DFT results

Compound	Space group	System	Theory	Remark	Result	experiment
orthorhombic CaTiO3	Pnma, #62	-	r2SCAN+U	-	G-modulus 113 GPa; E 282 GPa	shear modulus 104 GPa (perovskite, isotropic aggregate)
Cu2ZnSiS4	Pmn21	-	HSE06 with spin-orbit coupling	-	calculated band-gap energy 2.67 eV	band gap 3.25 eV (orthorhombic, wurtzite-derived)
FeV2Se5	Cmcm	-	r2SCAN+rVV10	the magnetic order is undecided	net magnetization 0.00 Bohr magnetons per atom	-
hexagonal LiMg5Ga3	P6_3/mcm, #193	-	r2SCAN meta-GGA	-	average volume per atom 19.2 A^3/atom	-
Cu16Zn7TiSn8Se24S8	P1	-	r2SCAN meta-GGA	the magnetic order is undecided	maximum magnetic moment on an individual atom 1.13 Bohr magnetons; magnetization 0.02 T; energy of the lowest non-ferromagnetic order relative to the ferromagnetic state -1 meV per magnetic atom	-
alumotantite (AlTaO4)	-	-	G0W0@r2SCAN	-	calculated Eg,dir − Eg (G0W0, no excitonic effects) 0.14 eV	-
spinel ZnIn2O4	Fd-3m, #227	-	HSE06 hybrid DFT	-	ΔHf -1.58 eV/atom	-
orthorhombic Eu3Pb7	Cmmm, #65	-	r2SCAN meta-GGA	-	net magnetization 0.00 Bohr magnetons per atom	-
orthorhombic MgTa2N4	Cmcm, #63	Ag interstitial (Ag_i)	r2SCAN meta-GGA	-	effective volume of one added silver atom 106.4 Å3; Ag-induced change in net cell magnetic moment (one atom added) 1 Bohr magnetons	-
orthorhombic BaInAlTe4	I222, #23	-	G0W0@r2SCAN	-	calculated Eg,dir − Eg (G0W0, no excitonic effects) 0.21 eV	-
orthorhombic HfMnSi	Pnma, #62	-	r2SCAN meta-GGA	-	lowest energy change on exchanging the positions of two dissimilar atoms 2.81 eV	-
trigonal Bi4GeSe4	P-3m1, #164	-	r2SCAN+rVV10	-	ΔHf -0.26 eV/atom	-
Al4B6O15	R3	-	HSE06 hybrid DFT	-	ΔHf -2.78 eV/atom	-
rhombohedral Ti8O13	R-3, #148	-	r2SCAN+rVV10	-	average volume per atom 11.4 A^3/atom	-
alpha-Y2Si2O7	-	-	an estimate of Ce³⁺'s light (r2SCAN+U ΔSCF and a learned potential's force constants, scaled to measurement)	-	estimated Eem (Ce³⁺, 5d→4f) 3.35 eV	-
Mg2CdS3	Cmc21	-	r2SCAN meta-GGA	-	ρ_calc 3.03 g/cm^3; formation energy with respect to competing phases 15 meV atom⁻¹; cohesion energy 3.60 eV/atom	-
orthorhombic Gd3Hg5	Cmcm, #63	(1 1 1) surface plane	RPBE	-	RPBE molecular adsorption energy of NH3 -0.76 eV	-
orthorhombic TmAsS	Pnma, #62	-	r2SCAN meta-GGA	-	ΔHf -1.77 eV/atom	-
hexagonal ScMgIn	P-62m, #189	-	r2SCAN meta-GGA	-	ΔHf -0.37 eV/atom	-
cubic Mo3Zn2N	P4_132, #213	Zn self-interstitial (Zn_i)	r2SCAN meta-GGA	-	binding energy of a single interstitial Zn atom -4.62 eV; voltage on addition of one Zn atom -2.31 V; effective volume of one added zinc atom 19.0 Å3; Zn-induced change in net cell magnetic moment (one atom added) 0.00 Bohr magnetons	-
Fe5Co4	I4/mmm	-	r2SCAN, from the Fermi surface	-	average plasma frequency ωp 6.70 eV	-
orthorhombic MnFe2Sn3	Cmmm, #65	-	r2SCAN meta-GGA	-	average volume per atom 18.7 A^3/atom	-
monoclinic Sr16BiSc15O40	Cm, #8	-	r2SCAN meta-GGA	-	average volume per atom 14.7 A^3/atom	-
LaNi2SbO6	P-1	-	r2SCAN+U+rVV10	-	net magnetization 0.00 Bohr magnetons per atom	-